First-principles data

Within HSE06@PBE, Ge3Si7 in Imm2, orthorhombic is found to have a calculated energy gap of 1.01 eV. Experiment gives Si0.70Ge0.30 (alloy, amorphous) an optical gap of 1.5 eV (film, hydrogenated amorphous alloy).